First-principles data

We ran DFT-PBEsol on Ta$_{5}$NbC$_{6}$ (C2/m) and found that its volume is 11.0 Å^3/atom.